Simulation summary

- LuHfZr2N [P4/mmm]: DFT-PBEsol bulk modulus B0 129 GPa
- Ti2Co3Al [Cmmm]: DFT-PBEsol bulk modulus B0 184 GPa
- CaMgS2 [P4/mmm]: DFT-PBEsol bulk modulus B0 68 GPa
- TlInRuH6 [P312]: DFT-HSE06 bulk modulus B0 44 GPa
- ScRhZn4 [F-43m]: SevenNet-0 (machine-learned potential) bulk modulus B0 99 GPa
- CaAg5In [I-4m2]: PET-OMAD-S (machine-learned potential) bulk modulus B0 79 GPa
- TiY3N4 [Pm]: PET-OMAD-S (machine-learned potential) bulk modulus B0 138 GPa
- HfZrBr5Cl [Cm]: rVV10 bulk modulus B0 18 GPa
- Mg2Zn4Se4STe [P1]: DFT-PBEsol bulk modulus B0 57 GPa
- CdZn6Te7 [R3m]: DFT-PBEsol bulk modulus B0 49 GPa
- HfSeTe [F-43m]: DFT-r2SCAN bulk modulus B0 37 GPa
- Nb3Cu [Cmmm]: PET-MAD-S 1.6 (machine-learned potential) bulk modulus B0 146 GPa
- CdO [P63/m]: DFT-PBEsol bulk modulus B0 81 GPa; vs experimental value: CdO (Fm-3m): bulk modulus 140 GPa
- Rb4AuBr3 [Cmmm]: DFT-PBEsol bulk modulus B0 13 GPa
- Ga2SiSe [I-42d]: DFT-PBEsol bulk modulus B0 62 GPa
- Cu2SiTe3 [Cmc21]: PET-OMAD-S (machine-learned potential) bulk modulus B0 59 GPa